First-principles data

V_O in amorphous In-Ga-O (In:Ga = 1:2 at. ratio) (mean over samples, Fermi level at the conduction band minimum, against ½O2) was studied in HSE06 (relaxed in HSE06) (remark: a learned potential made the glass; not checked against measurements), where its formation energy at the most stable site (charge +2) equals 2.36 eV and its formation energy at the most stable site (charge 0) equals 2.58 eV.

oxygen vacancy, amorphous InGaZnO₄, 3 K/ps cooling (168-atom sample no. 2, Fermi level at the conduction band minimum, against ½O2) was studied in DD-PBE0 (remark: a learned potential made the glass; not checked against measurements), where its formation energy at the most stable site (charge +2) equals 3.10 eV and its formation energy at the most stable site (charge 0) equals 2.86 eV.